Simulation summary

| crystal | case | method | remark | detachment energy of hydrogen as a free atom when the Fermi level lies at the valence band edge of amorphous InGaZnO4 [eV] | hydrogen binding energy (positive when bound, relative to the free atom) for a midgap Fermi level in amorphous InGaZnO4 [eV] | Eb(H) at EF = EC of a-InGaZnO4 (vs. free H atom, Eb > 0 means bound) [eV] |
|---|---|---|---|---|---|---|
| Sn_Ga+H near the a-SiO2/a-InGaZnO4 interface (model 2) | 2.5 Å into the amorphous InGaZnO4 from interface 1 | HSE | one site in one model; includes a wider rearrangement of the stack; not checked against measurements | 4.93 | 3.62 | 2.31 |